DFT results

reaction Mo(CH2CHCH2)Cp(CO)2* → MoCp(CO)2* + CH2CHCH2* on Mo(321) precovered with 1.8 (Cp) per nm², surface cell area 1.67 nm² by optB88-vdW//rev-vdW-DF2 (remark: the same calculation in rev-vdW-DF2 missed its lab check on clean surfaces' barriers; the barrier may be far too high, as the path may not begin at the reactant's lowest pose; DFT didn't follow the whole path) => apparent activation energy relative to the gas-phase reactant -4.14 eV